Computed values

| Crystal | System | Method | Remark | Result |
|---|---|---|---|---|
| 0.50 ML O/Mo(110) in the (2×1) phase (3-fold hollow sites) | reaction Ru(EtCp)2 → C14H17Ru* + H* (by C-H scission, on the surface's metal atoms; Ru(EtCp)2 = bis(ethylcyclopentadienyl)ruthenium) at a full inhibitor layer of butanethiol (bound by BuSH → C4H9S* + ½ H2; 5.0 per nm²), 1.82 nm² periodic slab, gas held at 10 Pa | transition-state theory on optB88-vdW//r²SCAN+rVV10 | not checked against measurements; a structure isn't fully relaxed; from a constrained structure, not a true saddle; the final products' energy is unknown; with estimated vibrations | log10 of the site-normalized net reaction rate in s⁻¹ at 150 °C, with competing channels neglected -37.7; log10 of the site-normalized net reaction rate in s⁻¹ at 250 °C, with competing channels neglected -30.7; log10 of the site-normalized net reaction rate in s⁻¹ at 350 °C, with competing channels neglected -25.9 |
| Si(100)-(2×1), with one H on each dimer atom, carrying the product of MoOCl4 → MoOCl3* + Cl* (opening one of the surface's Si-Si bonds) | reaction MoCl3(μ-O)* + H2 → MoHCl2(μ-O)* + HCl, 1.18 nm² periodic slab, gas held at 10 Pa | transition-state theory on optB88-vdW//r²SCAN+rVV10 | not checked against measurements; a lower path may exist; other bonds change too; the precursor's own reaction is doubtful | log10 of the site-normalized net reaction rate in s⁻¹ at 150 °C, with competing channels neglected -9.3; log10 of the site-normalized net reaction rate in s⁻¹ at 250 °C, with competing channels neglected -7.1; log10 of the site-normalized net reaction rate in s⁻¹ at 350 °C, with competing channels neglected -5.6; log10 of the site-normalized net reaction rate in s⁻¹ at 450 °C, with competing channels neglected -4.5 |
| amorphous MoO3 with 4.1 OH/nm² (model of the native oxide on Mo) | reaction RuCp2 → C10H9Ru* + H* (by C-H scission, and then H2O leaves to the gas, taking the surface's OH with it; RuCp2 = bis(cyclopentadienyl)ruthenium), 1.46 nm² periodic slab, gas held at 10 Pa | transition-state theory on rev-vdW-DF2//r²SCAN+rVV10 | this method missed its lab check on sticking probabilities; a lower path may exist; a spin crossing wasn't calculated; a structure isn't fully relaxed; an electron probably moves on adsorption; an upper limit; from a constrained structure, not a true saddle; its electronic state is in doubt; one patch of a glass that a learned potential made; the adsorbed molecule is an ion; the path was followed in a higher electronic state; with estimated vibrations | log10 of the site-normalized net reaction rate in s⁻¹ at 150 °C, with competing channels neglected -8.1; log10 of the site-normalized net reaction rate in s⁻¹ at 250 °C, with competing channels neglected -6.5; log10 of the site-normalized net reaction rate in s⁻¹ at 350 °C, with competing channels neglected -5.4; log10 of the site-normalized net reaction rate in s⁻¹ at 450 °C, with competing channels neglected -4.6 |
| clean (100)-oriented TiN surface | reaction [C4H10Si]H* + MoCl5 → [C4H10Si]MoCl4* + HCl at a full inhibitor layer of butylsilane (bound by SiH3(nBu) → SiC4H11* + ½ H2; 5.6 per nm²), less one molecule per cell,, 1.78 nm² periodic slab, gas held at 10 Pa | transition-state theory on optB88-vdW//r²SCAN+rVV10 | not checked against measurements; a lower path may exist; from a constrained structure, not a true saddle; other bonds change too; the adsorbed precursor is ionized, so this holds only at about one per cell; the true top may be higher; with estimated vibrations | log10 of the site-normalized net reaction rate in s⁻¹ at 250 °C, with competing channels neglected -23.5; log10 of the site-normalized net reaction rate in s⁻¹ at 400 °C, with competing channels neglected -18.8; log10 of the site-normalized net reaction rate in s⁻¹ at 550 °C, with competing channels neglected -15.8 |